First-principles data

crystal	system	theory	remark	segregation energy from its most stable site in bulk Cu (negative if bound) (most stable site) [eV]
Co at the Σ9 (111)/(-1-15)[1-10] asymmetric tilt grain boundary in fcc Cu	1.0 solute atoms per nm²	RPBE	the same calculation in r2SCAN missed its lab check; a lower structure may exist; the solute's site lies off the boundary plane	0.03